Calculated properties

Compound, System, Functional, Substitution energy [eV]
rock-salt lead telluride, "S dopant on a Te site (S_Te), 1 out of 16", DFT (r2SCAN), -0.13